First-principles data

r2SCAN+rVV10 run on α-cristobalite SiO2(101) slab bearing 4.9 single silanols (≡Si-OH) per square nanometer of surface, loss peak (mostly the O-H stretch of weakly hydrogen-bonded OH bonded to Si; the lower in wavenumber of 2 such) in the infrared difference spectrum (after less before, reacting groups only, field normal to the surface, 20 cm-1 line width) of the step O-H* + MoCl5 → O-MoCl4* + HCl, cell covering 1.6 square nanometres (remark: such values missed their lab check in r2SCAN+rVV10; the product may have lower forms) finished: harmonic wavenumber = 3698 cm-1